Computed values

Hf(NEtMe)4 adsorbed on bare α-MoO3(010), coverage 0.77 per nm², intact; rev-vdW-DF2//r2SCAN+rVV10 (remark: not checked against measurements; the gap nearly closes, so it's sensitive to the cell and method); electronic adsorption energy ΔE_ads, exothermic negative -1.59 eV
free pair of neutral fluorine and barium atoms, lowest electronic state found; scalar-relativistic r2SCAN; relative energy E_rel of the second-lowest vs. the lowest electronic configuration found at 0.8 Å 0.53 eV; relative energy E_rel of the second-lowest vs. the lowest electronic configuration found at 0.9 Å 0.67 eV; relative energy E_rel of the second-lowest vs. the lowest electronic configuration found at 1 Å 0.73 eV; relative energy E_rel of the second-lowest vs. the lowest electronic configuration found at 1.1 Å 0.81 eV; relative energy E_rel of the second-lowest vs. the lowest electronic configuration found at 1.2 Å 0.91 eV
missing oxygen atom in amorphous In-Zn oxide with an In-to-Zn atomic ratio of 1:2, mean over 8 sites with 1 In + 3 Zn around the O site; HSE (remark: a learned potential made the glass; not checked against measurements); minimum one-hop energy barrier for vacancy migration, charge +2 0.61 eV
individual W adatom at the Pt(111) B-step with triangular microfacets; transition-state theory on PBEsol (remark: the same calculation in r2SCAN+rVV10 missed its lab check on barriers; the adatom is metastable, as it's lower once it enters or rearranges the surface; the prefactor is assumed, and may be tenfold off); interlayer mass-transport rate per path, exchange mechanism, downward, at 25 °C 3.6e+08 s⁻¹; interlayer mass-transport rate per path, exchange mechanism, downward, at 100 °C 2.4e+09 s⁻¹; interlayer mass-transport rate per path, exchange mechanism, downward, at 250 °C 2e+10 s⁻¹; interlayer mass-transport rate per path, exchange mechanism, downward, at 400 °C 6.6e+10 s⁻¹
methylated a-SiO₂ representing SiOCH, with surface densities of 2.8 nm⁻² for Si-CH₃ and 1.4 nm⁻² for OH, reaction OH* + phenol → OPh* + H2O, 1.45 nm² cell, gas at 10 Pa; transition-state theory on r2SCAN+rVV10 (remark: this method missed its lab check on sticking probabilities; one patch of a glass that a learned potential made; the slab may have a lower form; with estimated vibrations); Arrhenius E_a of the reaction from the adsorbed state at 250 °C 1.39 eV; log10 of the frequency factor for reaction of the adsorbed molecule in s⁻¹ at 250 °C 11.8; log10 of the first-order rate constant for reaction of the adsorbed species, in s⁻¹, at 250 °C -1.6; log10(k_−1/s⁻¹) for the reverse step at 250 °C 1.7; decadic logarithm of the reaction probability per incident molecule at 250 °C -12.0
layered hexagonal (held flat) Al0.75Sc0.25N with B on 8.33% of the cation sites, clamped to the wurtzite phase's (0001) plane at -3% biaxial strain, one quasi-random Al32Sc12B4N48 cell; r²SCAN (remark: the same calculation in HSE06 missed its lab check); computed band-gap energy (counting any defect levels) 2.70 eV
aqueous-phase ligand exchange [Ni(H₂O)₆]²⁺ + C₇H₅O₂⁻ → [Ni(C₇H₅O₂)(H₂O)₅]⁺ + H₂O, ligand, in any protonation state: benzoate; ωB97M-V/C-PCM//B3LYP-D4 with no outer waters (remark: the same calculation in ωB97M-V/SMD missed its lab check); lg K for complex formation at 25 °C 13.0
dissociative ionization of gaseous WOF₄ into WF₄ + O⁺ + 2 e⁻ by electron impact; B2GP-PLYP-D3(BJ)//ωB97X-D3(BJ) (remark: not checked against measurements); thermochemical threshold at 0 K 20.98 eV
wurtzite GaN (P63mc), interstitial Co, charge +2, spin 3/2, about C3v symmetry, nucleus: Ga with 4 N at 1.84 to 2.09 Å and 1 Co at 2.33 Å, 2.33 Å from the atom with the most spin, mean of 3 alike; r2SCAN on HSE06 geometries; nuclear quadrupole coupling constant (NQCC) of gallium-69 -51.0 MHz; Voronoi spin population of the atom -0.005 electrons
LaIr₅ (No. 191), r2SCAN structure; r2SCAN + spin-orbit coupling; ⟨v_F⟩ 3.18 ×10⁵ m/s
ZnO, zinc vacancy, charge 0, spin 1, about Cs symmetry, nucleus: Zn with 4 O at 1.94 to 2.00 Å, 2.0 Å from the atom with the most spin, mean of 2 alike, the lower in isotropic coupling's size of 2 such; HSE (remark: the isotropic part lacks core polarization); ⁶⁷Zn A-tensor principal value closest to zero -7.72 MHz; principal component of A(⁶⁷Zn) with the second-largest absolute value -8.47 MHz; zinc-67 hyperfine interaction along the principal axis of strongest coupling -10.5 MHz
wurtzite AlN:Ca (6.25% of cation sites) with compensating N vacancies (2.08% of N sites), stress-free, one quasi-random Al45Ca3N47 cell; r2SCAN+rVV10 (remark: this method missed its lab check); squared thickness-mode coupling factor k_t² 16.6 %
bixbyite In₂O₃ (No. 206), germanium atom occupying an indium lattice site adjacent to a nitrogen atom occupying an oxygen lattice site, charge 0, C1 symmetry; PBEsol at r2SCAN's lattice; bond length r(N–Ge) in the defect centre 1.925 angstrom
InGaZnO₄ quenched into the amorphous state at 3 K ps⁻¹, O atom (bonded to 2 In and 2 Zn at 2.00 to 2.25 Å), defect-free, quenched sample 5; LAK on r2SCAN geometries (remark: such values missed their lab check; a learned potential made the glass); ¹⁷O quadrupolar coupling constant C_Q 2.38 MHz
4H-SiC (No. 186), boron atom occupying a silicon lattice site adjacent to a fluorine atom occupying a carbon lattice site, 4H polytype, charge +2, Cs symmetry, atom: the defect's F, with 3 Si as neighbours; r²SCAN; on-site IFC along the stiffest principal axis (rest of the lattice fixed) 6.13 eV/Å²; on-site IFC (intermediate axis, other atoms fixed) 3.97 eV/Å²; self-force constant along the softest principal axis with the rest of the lattice frozen 3.40 eV/Å²
Si₂ON₂ (No. 36), rhenium atom occupying a silicon lattice site; HSE (remark: spin-orbit coupling matters here, and is left out; less sure for a partly filled d or f shell; the host's gap may be too narrow); (−1/−2) thermodynamic transition level above the valence band edge 4.74 eV; (−1/−2) thermodynamic transition level below the conduction band edge 1.86 eV; (−2/−3) thermodynamic transition level above the valence band edge 5.57 eV; (−2/−3) thermodynamic transition level below the conduction band edge 1.02 eV